Simulation summary

compound & system & functional & remark & result \\
\hline
amorphous SiO2 with 4.1 OH per nm² & reaction O-H* + MoOCl4 → O-MoOCl3* + HCl at a full inhibitor layer of acetic acid (bound by AcOH + OH* → C2H3O2* + H2O; 3.4 per nm²), 1.45 nm² cell & rev-vdW-DF2//r²SCAN+rVV10 & not checked against measurements; one patch of a glass that a learned potential made; the slab has a lower form & reaction energy (from the separated reactants to the adsorbed products) 0.27 eV \\
gas-phase reaction TeHI → TeH + I & - & PBE0-D3(BJ) & spin-orbit coupling is treated only roughly & bond dissociation enthalpy at 298 K 162.3 kJ/mol; reaction entropy at 298 K and 1 bar 102 J/(mol K) \\
hydroxyl-terminated α-Al$_{2}$O$_{3}$(0001) at a bridging OH coverage of 15.3 nm⁻² & O atom (in C10H14IrO4; bonded to C and Ir; O-C 1.29 Å, O-Ir 2.05 Å) of the adsorbed product of the step O-H* + Ir(acac)3 → O-Ir(acac)2* + Hacac, areal coverage of 0.73 per square nanometer & r²SCAN on r²SCAN+rVV10 geometries & the product may have lower forms & Bader charge of O (ground state) -1.15 e; Bader charge of O (with the core hole, counting its charge) -0.71 e; adsorbate's gain of Bader electrons with the core hole (which overstates the charge transfer) 0.20 \\
dissociation of adsorbed HCHO into adsorbed HCO and an adsorbed H atom on Si-terminated IrSi(011) (axes b < a < c) & - & rev-vdW-DF2 & not checked against measurements & reaction energy (each species adsorbed separately) 0.12 eV \\
reaction Mo(CH2CHCH2)Cp(CO)2* → MoCp(CO)2* + CH2CHCH2* on Mo(110) precovered with 11.4 H per nm² & slab cell with a surface area of 1.75 nm² & harmonic transition-state theory on RPBE//rev-vdW-DF2 & the path may rise further; only an estimate, as no saddle converged; may be too fast, as any rise to the separated fragments isn't counted & log10 of the reaction probability per collision from the gas (300 °C, if the layer doesn't block it) -6.4 \\
gas-phase reaction InH3(NHMe2) → InH3 + HNMe2 & - & a collision-limit estimate on CCSD(T)//PBE0-D3(BJ) & not checked against measurements & log10 of an upper bound on the high-pressure rate constant in s⁻¹ (200 °C) 6.9; log10 of an upper bound on the high-pressure rate constant in s⁻¹ (300 °C) 8.6; log10 of an upper bound on the high-pressure rate constant in s⁻¹ (400 °C) 9.8 \\
clean Ru(0001) & S atom (bonded to 3 Ru of the surface) of adsorbed atomic S, areal coverage of 0.99 per square nanometer & r²SCAN+rVV10 & - & bond length S-Ru (to the surface) 2.30 Å; height above the adsorbate-free surface's top heavy atom 1.7 Å \\
gas-phase reaction Sc(OiPr)3 → Sc(OiPr)2 + OiPr & - & PBE0-D3(BJ) & not checked against measurements & bond dissociation enthalpy at 298 K 457.6 kJ/mol; reaction entropy at 298 K and 1 bar 163 J/(mol K) \\
splitting of adsorbed SiBrI into adsorbed SiBr and one iodine adatom on the silicon-terminated (10$\bar{1}$1) plane of hexagonal MoSi$_{2}$ & - & harmonic transition-state theory on RPBE//rev-vdW-DF2 & the surface itself rearranges; the saddle has no imaginary mode on a rigid slab; the barrier may be too low, as DFT didn't follow the whole path & log10 of the forward rate constant in s⁻¹ (200 °C) 10.3; log10 of the forward rate constant in s⁻¹ (300 °C) 10.7; log10 of the forward rate constant in s⁻¹ (400 °C) 11.0; log10 of the backward rate constant in s⁻¹ (300 °C, per site at unit coverages) 5.7 \\
clean (001) surface of silicon with 2×1 periodicity & reaction As (adatom) + Si (top layer) → As (top layer) + Si (adatom) (an adatom's exchange into the top layer), in-plane supercell area 2.36 nm² & r²SCAN+rVV10 & not checked against measurements; a bare dimer is flat rather than buckled in some state & reaction energy -0.36 eV \\
amorphous indium zinc oxide with an atomic In:Zn ratio of 1:3 & O atom (bonded to 1 In and 3 Zn; 3.40 Å from the defect) at interstitial H (charge -1; as H on metal; nearest metals Zn at 1.6 Å, Zn at 1.8 Å, Zn at 1.8 Å, Zn at 2.5 Å and Zn at 3.3 Å) & r2SCAN & such values missed their lab check; a learned potential made the glass; usually not the lowest form at this charge & quadrupole coupling C_Q of ¹⁷O 2.66 MHz; field-gradient asymmetry η 0.60 \\
amorphous indium gallium zinc oxide with an atomic ratio of In:Ga:Zn = 1:3:6 & O atom (bonded to 2 Ga and 1 Zn at 1.81 to 1.99 Å), defect-free quenched configuration #4 & HSE06 on r²SCAN geometries & such values missed their lab check; a learned potential made the glass & quadrupole coupling C_Q of ¹⁷O 5.33 MHz \\